First-principles data

According to DFT (PBEsol), Y$_2$CO (No. 166) has a formation energy per atom of -1.81 eV per atom.
At the DFT (PBE) level, silver antimonate (AgSbO$_3$) (No. 227) shows a formation energy per atom of -0.94 eV per atom.
At the DFT (PBE) level, Hg$_2$Zn$_2$SeTe$_3$ (No. 6) shows a formation energy per atom of -0.34 eV per atom.
According to MACE-MPA-0 (machine-learned potential), AuAsZr$_2$O$_6$ (No. 123) has a formation energy per atom of -1.83 eV per atom.
According to DFT (PBE), ZrSiO4 (P4/nbm) has a formation energy per atom of -2.96 eV per atom. Experiment gives ZrSiO4 (zircon, I41/amd) a formation enthalpy of -2034.2 kJ/mol, or -3.5138 eV/atom (298.15 K).
At the DFT-LDA level, VWS₂Se₂ (P3m1, No. 156) (remark: doubtful: it includes the strain energy of another functional's geometry) shows a formation energy per atom of -0.86 eV per atom.
According to r2SCAN meta-GGA, CoCu$_2$Ni (No. 156) (remark: doubtful: it includes the strain energy of another functional's geometry) has a formation energy per atom of 0.05 eV per atom.
At the DFT-LDA level, Cd$_2$SSe (No. 166) shows a formation energy per atom of -0.51 eV per atom.
According to revTPSS, Al$_2$PAs (No. 160) has a formation energy per atom of -0.51 eV per atom.
According to DFT (PBEsol), NaLiS$_2$ (No. 156) has a formation energy per atom of -0.87 eV per atom.
According to SCAN, PtIn2 (Fm-3m) has a formation energy per atom of -0.69 eV per atom.
At the WC level, hafnium silicate (HfSiO$_4$) (No. 22) (remark: doubtful: it includes the strain energy of another functional's geometry) shows a formation energy per atom of -2.96 eV per atom. Experimentally, HfSiO4 (hafnon (zircon structure), I41/amd) has a formation enthalpy of -2050.6 kJ/mol, or -3.5422 eV/atom (298 K, drop solution calorimetry).
At the PBE+U level, Ca$_2$Fe$_2$SiO$_7$ (No. 4) shows a formation energy per atom of -2.69 eV per atom.
According to DFT (PBE), KSbO$_2$S (No. 99) has a formation energy per atom of -1.03 eV per atom.
At the DFT-LDA level, MoWO$_5$ (No. 107) (remark: doubtful: it includes the strain energy of another functional's geometry) shows a formation energy per atom of -2.18 eV per atom.
At the DFT (PBEsol) level, Cu$_3$InAlO$_6$ (No. 160) shows a formation energy per atom of -1.29 eV per atom.